compound, space group, functional, shear modulus [GPa], elastic modulus (E) [GPa]
Ti₁₀Ge₅N₁₈, No. 8, r²SCAN, 85, 204
ScCsTe₄, No. 12, r2SCAN+rVV10, 11, 27
Sr₃As₂O₆, No. 148, r²SCAN, 37, 96
delafossite CoCuO₂, -, r2SCAN+U, 74, 199